Calculated properties

Crystal, Functional, Result
cubic double perovskite strontium aluminum niobate, G0W0 with the Bethe-Salpeter equation (from r2SCAN), calculated optical bandgap at the G0W0/BSE level 4.28 eV; lowest G₀W₀-BSE excitation energy at Q = 0 4.28 eV; calculated Eb of the optical-gap exciton 0.84 eV
maricite sodium iron(II) phosphate, r2SCAN+rVV10, max. atomic moment 3.36 μB; magnetization 0.00 T; magnetic energy difference ΔE = E_other − EFM (lowest-energy other order) -5 meV per magnetic atom